Computed values

WC gives a (10-10) slab of CdS (space group P63mc) (film 7.3 angstroms in thickness) a surface energy γ of 0.48 J/m2. revPBE gives the (110) surface of chalcopyrite CdGeP2 (space group I-42d) (8.1 Å film) (remark: doubtful: it includes the strain energy of another functional's geometry) a surface energy γ of 0.52 J/m2. DFT-PBEsol predicts that a (010) slab of Ag2CuSn (space group P21/m) (film 4.5 angstroms in thickness) has a surface energy γ of 0.86 J/m2. DFT-PBEsol predicts that a (100) slab of O'3-NaNiO2 (film 5.0 angstroms in thickness) has a surface energy γ of 0.82 J/m2. DFT-PBEsol predicts that the (010) surface of FeNiB (space group Ima2) (7.5 Å film) has a surface energy γ of 3.22 J/m2. DFT-PBE gives a (100) slab of Pd2GeSi (space group Pmn21) (film 6.9 angstroms in thickness) (remark: doubtful: it includes the strain energy of another functional's geometry) a surface energy γ of 1.30 J/m2. CHGNet 0.3.0 (machine-learned potential) predicts that a (110) slab of half-Heusler ZrNiSn (space group F-43m) (film 8.6 angstroms in thickness) has a surface energy γ of 1.02 J/m2. DFT-r2SCAN predicts that a (11-20) slab of In4As3Sb (space group P3m1) (film 11.1 angstroms in thickness) (remark: doubtful: it includes the strain energy of another functional's geometry) has a surface energy γ of 0.43 J/m2.